a-SiBCN (8 at.% H, Si₂₈B₂₄N₅₄C₈H₁₀ supercell), reaction Si-C + HF → Si-F + H-C of one molecule with one Si-C bond, scissile bond of 1.9 Å chosen to give a low-energy transition structure, attacked Si center bearing 3 N and 1 C, departing C bearing 2 B and 2 Si, angled 91°, 109° and 118° from that bond
functional: r²SCAN+rVV10
remark: this method missed its lab check on reaction energies; the glass is a bond-switching model; this glass's gap and easiest reactions may be those of defects; the molecule splits at another bond first; the attacked bond doesn't fully break
change in Gibbs free energy on reaction at 1 bar per gaseous species and 25 °C: 0.41 eV
change in Gibbs free energy on reaction at 1 bar per gaseous species and 400 °C: 0.99 eV
change in Gibbs free energy on reaction at 1 bar per gaseous species and 900 °C: 1.74 eV

OSG network (SiCOH) of composition Si₃₀C₁₀O₅₅H₃₀ with a third as many CH3 groups as silicon atoms, one HF molecule, guest in the most stable position of one cell, its centre 2.34 Å from the nearest atom of the empty glass, nearest guest–host pair H–O at 1.63 Å
functional: r²SCAN on r²SCAN+rVV10 geometries
remark: not checked against measurements; the glass is a bond-switching model
gas insertion energy E_ins (w.r.t. the free gas, negative for binding): -0.47 eV